When AuSnSb (gold tin antimonide) (space group F-43m) is calculated with DFT-LDA (remark: doubtful: it includes the strain energy of another functional's geometry), the energy per atom referenced to the P-43m structure is 2.31 meV/atom.